Calculations on Hg4Te3Se (P-43m) (on the lattice of Cd4Te3Se) with DFT-LDA (remark: doubtful: the k-mesh, or the interpolation on it, may be too coarse) yield a longitudinal sound speed in the polycrystalline material of 2.873 km/s, a speed of sound (shear waves, polycrystal) of 1.134 km/s and a θ_D^el of 121.0 K. With MACE-MPA-0 (machine-learned potential), we obtain for cuprite (red copper oxide) a longitudinal sound speed in the polycrystalline material of 4.590 km/s, a speed of sound (shear waves, polycrystal) of 1.197 km/s and a θ_D^el of 172.2 K. In the lab, Cu2O (Pn-3m) shows a longitudinal speed of sound of 4.5 km/s (single crystal) and a Debye temperature of 185 K (cuprite, low-temperature limit). Calculations on Al3PAs2 (Imm2) with DFT (PBEsol) yield a longitudinal sound speed in the polycrystalline material of 6.341 km/s, a speed of sound (shear waves, polycrystal) of 3.553 km/s and a θ_D^el of 420.1 K. With SevenNet-l3i5 (machine-learned potential), we obtain for dibarium silicide (Ba2Si) (Fm-3m) a longitudinal sound speed in the polycrystalline material of 3.053 km/s, a speed of sound (shear waves, polycrystal) of 1.499 km/s and a θ_D^el of 142.1 K.